Simulation summary

| compound | space group | method | result |
|---|---|---|---|
| Ti6Ga2C | Fm-3m, No. 225 | r²SCAN | σ_abs/V for a small spherical nanoparticle in water at λ = 400–700 nm 12 μm²/μm³; σ_abs/V for a small spherical nanoparticle in water at λ = 700–1350 nm 5.2 μm²/μm³ |
| C8H6Br4 | P-1, No. 2 | r2SCAN+rVV10 shifted to the HSE06 gap | threshold energy for direct absorption of 1 per micrometer 4.06 eV; theoretical absorption onset relative to the band gap 0.19 eV; threshold energy for direct absorption of 10 per micrometer 4.14 eV; direct-transition absorption coefficient α(589 nm) 0.00 per μm; η_max of an ideal 0.5 μm thick solar cell (direct transitions only) 0.0 % |